Simulation summary

With PBE+D3(BJ), we obtain for W3MoS6Se2 in Imm2 (-2% biaxial strain in the (010) plane) (remark: doubtful) a conduction-band effective mass of 0.50 m₀.
With PBE, we obtain for Sr₃HfZrO₇ in #107 a conduction-band effective mass of 0.53 m₀.
With r2SCAN, we obtain for PbHgS₂ in #156 (constrained to the PbCdS₂ lattice) a conduction-band effective mass of 0.21 m₀.
With PBE, we obtain for LiBiO3 in R-3c a conduction-band effective mass of 0.53 m₀.
With LDA, we obtain for ordered InCl₀.₅I₀.₅ in #38 (+3.6% isotropic strain within the (001) plane) (remark: doubtful: the k-points may have missed a band edge, or a crossing of bands) a conduction-band effective mass of 0.33 m₀.
With mBJ, we obtain for gamma-Mg₂SiO₄ a conduction-band effective mass of 0.44 m₀.
With PBE, we obtain for H₂CdSnO₄ in #6 (constrained to the H₂CdGeO₄ lattice) a conduction-band effective mass of 0.28 m₀.
Calculations on Ga₂AlN₃ in #156 with r2SCAN yield a conduction-band effective mass of 0.22 m₀.
Calculations on ordered In₀.₄Ga₀.₆N in #5 with PBEsol yield a conduction-band effective mass of 0.08 m₀.
Calculations on LiOH in #129 with LDA yield a conduction-band effective mass of 0.68 m₀.
With revTPSS, we obtain for ordered Ga₀.₇₅Al₀.₂₅N in #6 a conduction-band effective mass of 0.18 m₀.
Calculations on InBN₂ in #160 with PBE yield a conduction-band effective mass of 0.15 m₀.